According to r2SCAN, Lu3CuAu2In3 [P-62m] has a shear modulus G of 49 GPa and an E-modulus of 126 GPa.
According to r2SCAN, CoPO4 (cobalt(III) phosphate) [P3_121] has a formation energy per atom of -1.84 eV atom⁻¹.
At the PBE level, Hf2OsB2 [P4/mbm] (treated as non-magnetic) shows an average volume per atom of 12.9 Å3/atom.
At the HSE06 level, Cu2WO4 [Fmm2] shows a formation energy per atom of -1.41 eV atom⁻¹.
At the PBE level, LuScIrPt [F-43m] shows a density of 13.59 g/cm3, an energy relative to competing phases of 88 meV/atom, an E_coh per atom of 6.35 eV atom⁻¹ and a DOS at EF of 0.52 per eV per atom.
At the HSE06 level, Tl2CdF4 [C2/m] shows a calculated band-gap energy of 3.76 eV.
According to PBE, Na6O2Te [Fm-3m] has a density of 2.43 g/cm3, an energy relative to competing phases of 53 meV/atom and an E_coh per atom of 2.74 eV atom⁻¹.
At the r²SCAN0 level, LiBePO4 (lithium beryllium phosphate) [Pc] shows a total magnetic moment per atom of 0.00 Bohr magnetons per atom.